Computed values

An In atom (bonded to 5 O; 2.27 Å from the defect) at an O vacancy (charge +2; the missing O was bonded to 3 In and 1 Zn; nearest metals Zn at 1.7 Å, In at 2.2 Å, In at 2.3 Å, Ga at 3.1 Å and Ga at 3.3 Å) in InGaZnO4 in the amorphous phase was studied in HSE06 on r²SCAN geometries (remark: such values missed their lab check, which had only other elements; a learned potential made the glass; includes a lasting rearrangement of the glass), where its C_Q (e²qQ/h) of ¹¹⁵In equals 230 MHz.